compound & symmetry & case & functional & energy of substitution [eV] \\
\hline
MgNbPd6 & P4/mmm & Ti_Nb, sublattice concentration 1/4 & SevenNet-0 (machine-learned potential) & -0.78 \\